Within PET-MAD-S 1.6 (machine-learned potential), tetragonal Al4Ir5Mo (P4/mmm) is found to have a shear modulus (Hill average) of 127.0 GPa, a Young's modulus (Hill average) of 319.5 GPa, an elastic constant C11 of 395.9 GPa, an elastic constant C12 of 106.1 GPa, an elastic constant C13 of 167.8 GPa and an elastic constant C33 of 306.5 GPa.

orthorhombic PtCo2W (Cmcm) was studied in MACE-MPA-0 (machine-learned potential), where its shear modulus (Hill average) equals 141.7 GPa, its Young's modulus (Hill average) equals 365.1 GPa, its highest zone-centre vibration of the computed cell equals 248.8 cm⁻¹, its energy of mixing from WCo3 and WPt3 in the P63/mmc structure equals -42.13 meV/atom, its Poisson's ratio (Hill average) equals 0.289 and its longitudinal speed of sound in a polycrystal equals 5.484 km/s.